Simulation summary

Compound  Space group  Method  Result
monoclinic Ta4W4Mo3  #12  EAM (force field)  Hill shear modulus 109.9 GPa; Young's modulus (Voigt–Reuss–Hill average) 287.4 GPa; Hill-averaged Poisson ratio 0.308; vL (polycrystal) 4.976 km s⁻¹; vt (polycrystal) 2.623 km s⁻¹; Debye temperature from elastic constants 342.9 K
rhombohedral Nb6Mo6Pb2SiGe  #146  MACE-MPA-0 (machine-learned potential)  Hill shear modulus 79.69 GPa; Young's modulus (Voigt–Reuss–Hill average) 210.7 GPa; C11 300.2 GPa; C12 145.4 GPa; C13 147.8 GPa; C33 290.4 GPa
monoclinic Hg2Zn3SeS3Te  #6  Stillinger-Weber (force field)  Hill shear modulus 29.28 GPa; Young's modulus (Voigt–Reuss–Hill average) 78.22 GPa; maximum zone-centre vibrational frequency of the computational cell 421.6 cm-1; excess enthalpy over a mechanical mixture of R3m Hg2Zn3Se4Te and R3m Hg2Zn3S4Te 0.933 meV atom⁻¹; Hill-averaged Poisson ratio 0.336; vL (polycrystal) 4.382 km s⁻¹
tetragonal BeZnGe2As4  #82  PET-MAD-S 1.6+D3(BJ) (machine-learned potential)  Hill shear modulus 45.61 GPa; Young's modulus (Voigt–Reuss–Hill average) 112.5 GPa; C11 111.5 GPa; C12 49.21 GPa; C13 49.10 GPa; C33 113.4 GPa
Hf4GaAsN2  P-6m2  PET-OMAD-S (machine-learned potential)  Hill shear modulus 91.50 GPa; Young's modulus (Voigt–Reuss–Hill average) 230.5 GPa; C11 254.1 GPa; C12 92.11 GPa; C13 122.3 GPa; C33 260.8 GPa
tetragonal TiCoNiCu  #99  PET-OMat-S (machine-learned potential)  Hill shear modulus 51.95 GPa; Young's modulus (Voigt–Reuss–Hill average) 141.2 GPa; C11 203.4 GPa; C12 186.0 GPa; C13 113.2 GPa; C33 271.1 GPa
Na2LiTeF  P4/mmm  PBEsol  Hill shear modulus 22.65 GPa; Young's modulus (Voigt–Reuss–Hill average) 55.69 GPa; Hill-averaged Poisson ratio 0.230; vL (polycrystal) 4.262 km s⁻¹; vt (polycrystal) 2.525 km s⁻¹; Debye temperature from elastic constants 313.9 K
orthorhombic Sr3CoRh2Ir3Ge6  #22  MACE-MPA-0 (machine-learned potential)  Hill shear modulus 46.16 GPa; Young's modulus (Voigt–Reuss–Hill average) 115.5 GPa; maximum zone-centre vibrational frequency of the computational cell 222.3 cm-1; excess enthalpy over a mechanical mixture of I-4m2 SrRhIrGe2 and I-4m2 SrCoIrGe2 -3.248 meV atom⁻¹; Hill-averaged Poisson ratio 0.251; vL (polycrystal) 3.980 km s⁻¹